DFT results

Calculations on Os in an interstitial position in silicon-I (charge 0, spin 1, about Td symmetry, nucleus: Si with 4 Si at 2.32 to 2.39 Å and 1 Os at 2.45 Å, 2.45 Å from the atom with the most spin, mean of 4 alike) with r2SCAN on HSE06 geometries yield a Voronoi spin population of the atom of 0.158 electrons.
With DD-PBE0 on HSE06 geometries, we obtain for a P-for-Si substitution in β-silicon nitride (charge 0, spin 1/2, about C1 symmetry, nucleus: Si with 4 N at 1.73 Å, 4.9 Å from the atom with the most spin) (remark: this charge is never the stable one) a Voronoi spin population of the atom of 0.010 electrons.
With PBEsol on HSE06 geometries, we obtain for C on O's site next to C on O's site in monoclinic HfO2 in P21/c (charge +1, spin 1/2, on the O site with 3 Hf at a mean 2.08 Å and the O site with 3 Hf at a mean 2.08 Å, about C1 symmetry, nucleus: Hf with 5 O at 2.08 to 2.18 Å and 2 C at 2.22 to 2.29 Å, 2.29 Å from the atom with the most spin) a Voronoi spin population of the atom of 0.154 electrons.
With HSE, we obtain for a vacancy of O next to a vacancy of O in HfSiO4 in I41/amd (charge +1, spin 1/2, about C2v symmetry, nucleus: Hf with 7 O at 2.03 to 2.25 Å, 3.67 Å from the atom with the most spin, mean of 2 alike) a Voronoi spin population of the atom of 0.100 electrons, a s-orbital spin population in the atom's PAW sphere of 0.001 electrons, a N$_{p}$↑ − N$_{p}$↓ in the atom's PAW sphere of 0.003 electrons and a N$_{d}$↑ − N$_{d}$↓ in the atom's PAW sphere of 0.042 electrons.
With r2SCAN on HSE06 geometries, we obtain for a Cl-for-As substitution in zinc blende gallium arsenide (charge +1, spin 1/2, about C3v symmetry, nucleus: Ga with 4 As at 2.45 Å, 4.0 Å from the atom with the most spin, mean of 3 alike) (remark: this charge is never the stable one) a Voronoi spin population of the atom of 0.029 electrons.
Calculations on a Ge-for-Si substitution adjacent to F in an interstitial position in α-quartz silica (charge 0, spin 1/2, about C1 symmetry, nucleus: Si with 4 O at 1.61 to 1.62 Å, 4.29 Å from the atom with the most spin) with HSE (remark: HSE06, which gave the structure, may spread the hole too far) yield a Voronoi spin population of the atom of 0.000 electrons.
Calculations on Ti in an interstitial position in wurtzite gallium nitride in P6$_{3}$mc (charge +2, spin 1, about C3v symmetry, nucleus: Ti with 6 N at 2.12 to 2.34 Å and 6 Ga at 2.34 to 2.65 Å, part of the defect and with the most spin) with r2SCAN on HSE06 geometries yield a Voronoi spin population of the atom of 1.395 electrons.
Calculations on a carbon–silicon divacancy in 3C-silicon carbide (3C polytype, charge 0, spin 1, about C3v symmetry, nucleus: Si with 4 C at 1.88 to 1.89 Å, 4.67 Å from the atom with the most spin, mean of 6 alike) with PBEsol on HSE06 geometries yield a Voronoi spin population of the atom of 0.005 electrons.
With HSE, we obtain for an O-for-N substitution adjacent to H in an interstitial position in wurtzite aluminum nitride (charge +1, spin 1/2, about Cs symmetry, nucleus: Al with 4 N at 1.88 to 1.90 Å, 3.96 Å from the atom with the most spin, mean of 2 alike) (remark: this charge is never the stable one) a Voronoi spin population of the atom of 0.013 electrons, a s-orbital spin population in the atom's PAW sphere of 0.003 electrons, a N$_{p}$↑ − N$_{p}$↓ in the atom's PAW sphere of 0.007 electrons and a N$_{d}$↑ − N$_{d}$↓ in the atom's PAW sphere of 0.002 electrons.
Calculations on a P vacancy defect in zinc blende gallium phosphide (charge +2, spin 1/2, about C3v symmetry, nucleus: Ga with 4 P at 2.35 to 2.39 Å, 3.66 Å from the atom with the most spin, mean of 3 alike) with DD-PBE0 on HSE06 geometries (remark: this charge is never the stable one) yield a Voronoi spin population of the atom of 0.005 electrons.
Calculations on a Ga-for-Sn substitution in rutile tin dioxide in P4$_{2}$/mnm (charge +1, spin 1, about C2v symmetry, nucleus: Sn with 6 O at 2.01 to 2.19 Å, 2.19 Å from the atom with the most spin, mean of 2 alike) with PBEsol on HSE06 geometries (remark: not a gapped ground state in this method) yield a Voronoi spin population of the atom of -0.006 electrons.
With HSE, we obtain for Ag on Ga's site in InGaZnO4 in P2/m (Ga and Zn ordered in rows, charge -1, spin 1/2, about Cs symmetry, nucleus: Ag with 5 O at 2.09 to 2.23 Å, part of the defect and with the most spin) a Voronoi spin population of the atom of 0.500 electrons, a s-orbital spin population in the atom's PAW sphere of -0.003 electrons, a N$_{p}$↑ − N$_{p}$↓ in the atom's PAW sphere of -0.005 electrons and a N$_{d}$↑ − N$_{d}$↓ in the atom's PAW sphere of 0.515 electrons.
With HSE, we obtain for a F-for-O substitution adjacent to an O vacancy defect in monoclinic zirconia in P2$_{1}$/c (charge 0, spin 1/2, on the O site with 4 Zr at a mean 2.21 Å and the O site with 3 Zr at a mean 2.09 Å, about C1 symmetry, nucleus: F with 3 Zr at 2.14 to 2.27 Å, part of the defect, 2.23 Å from the atom with the most spin) a Voronoi spin population of the atom of 0.043 electrons and a N$_{p}$↑ − N$_{p}$↓ in the atom's PAW sphere of 0.006 electrons.
Calculations on a W-for-Ti substitution in rutile (titanium dioxide) (charge +1, spin 1/2, about D2h symmetry, nucleus: Ti with 6 O at 1.94 to 2.00 Å, 3.6 Å from the atom with the most spin, mean of 4 alike) with DD-PBE0 on HSE06 geometries yield a Voronoi spin population of the atom of 0.023 electrons.